Calculations on TiNb2Cu [P4mm] with r2SCAN+rVV10 yield a volume of 16 Å^3/atom.

With r2SCAN, we obtain for Ag3NaTe4O14 [C2/m] a volume of 13 Å^3/atom.

Calculations on Ca2MgZnN [P4/mmm] with r2SCAN yield a volume of 20 Å^3/atom.

Calculations on MgY5Sc4 [P4/mmm] with PBEsol yield a volume of 27 Å^3/atom.

Calculations on Ti2Hf2P5 [C2/m] with rVV10 yield a volume of 19 Å^3/atom.

With PBEsol, we obtain for AgScY2 [P4/mmm] a volume of 25 Å^3/atom.

With r2SCAN, we obtain for SnPtMg2 [P63/mmc] a volume of 19 Å^3/atom.

Calculations on Al3Ga3N5P [P1] with r2SCAN yield a volume of 12 Å^3/atom.

With rVV10, we obtain for 1T-VS2 [P-3m1] a volume of 18 Å^3/atom.

With r2SCAN, we obtain for Ni2HfAs2 [P-3m1] a volume of 16 Å^3/atom.

With r2SCAN, we obtain for PdLa4PS2 [P2/m] a volume of 27 Å^3/atom.

Calculations on TiZrCd4O8 [P2221] with PBEsol yield a volume of 14 Å^3/atom.